{"formula": "polar o-phase (Pca21) Hf₀.₅Zr₀.₅O₂ (011) film with 8 layers of metal ions and vacuum on both sides", "case": "polar direction c, Hf/Zr/Hf/Zr plane sequence, per 37 Å² cell the positive face gains 2 F⁻ and the negative face has as many O replaced with F", "xc": "PBEsol on r2SCAN+rVV10 geometries", "remark": "not checked against measurements; it may have no barrier to the lower form; only metastable", "E_vac at the face with positive polarisation charge referenced to E_vac at the face with negative polarisation charge [eV]": 0.20}
{"formula": "a free-standing (101) film of 8 cation layers cut from polar orthorhombic (Pca21) ZrO2", "case": "polar axis c, with 1 HCl taken up on each face per 37 Å² cell, faces named by its polarization as cut", "xc": "PBEsol on r2SCAN+rVV10 geometries", "remark": "not checked against measurements; the film left that phase as it relaxed, and what it became depends on the search; sensitive to the arrangement of H", "E_vac at the face with positive polarisation charge referenced to E_vac at the face with negative polarisation charge [eV]": 0.06}
{"formula": "unsupported w-AlN(0001) film (P6_3mc, 6 cation layers)", "case": "2×2 supercell, 1 NH₂⁻ adsorbed on the positive surface and as many H⁺ on the negative surface per 33 Å² cell", "xc": "PBEsol on r2SCAN+rVV10 geometries", "remark": "not checked against measurements; unsure, as the film's gap is nearly or fully closed in r2SCAN+rVV10; without spin, though a triplet is lower in r2SCAN+rVV10; it may have no barrier to the lower form; sensitive to the arrangement of H; only metastable", "E_vac at the face with positive polarisation charge referenced to E_vac at the face with negative polarisation charge [eV]": -2.85}
{"formula": "unsupported r-HfO₂(111) film (R3, 5 cation layers)", "case": "indexed to 5.1 Å × 5.1 Å × 5.1 Å, 4 H₂O on each surface per 44 Å² of cell area, surfaces labelled according to the as-cut polarization", "xc": "r2SCAN+rVV10", "remark": "not checked against measurements; the film left that phase as it relaxed, and what it became depends on the search; some molecules are loosely bound and turn easily; sensitive to the arrangement of H", "E_vac at the face with positive polarisation charge referenced to E_vac at the face with negative polarisation charge [eV]": 0.73}